First-principles data

## Ta5Sn (space group Cmmm)
r²SCAN+SOC results
calculated band gap: 0.00 eV

## HfTa2SnSe8 (space group P2/m)
HSE06+D3(BJ) results
calculated band gap: 0.00 eV

## SnHg3Se4(100) surface (space group I-42m), 9.4 Å film
r2SCAN meta-GGA results
calculated band gap: 0.00 eV

## SrOs2O6(11-20) surface (space group P-31m), 10.6 Å film
HSE06 hybrid DFT results
remark: doubtful: the cells may differ in a second way, such as a distortion that only some of them made, so their differences needn't come from the stated change
calculated band gap: 0.34 eV

## V3C(010) surface (space group Pnma), 6.5 Å film
HSE06 hybrid DFT results
calculated band gap: 0.00 eV

## HgTlCl (space group P4/nmm), (100) surface, 4.4 Å film
HSE12 results
calculated band gap: 3.49 eV

## Cu4Mg2SiGeSe4S4 (space group Amm2)
MN12-SX results
calculated band gap: 1.71 eV

## ZnCdHgO3 (space group C2/m)
r2SCAN meta-GGA results
calculated band gap: 0.70 eV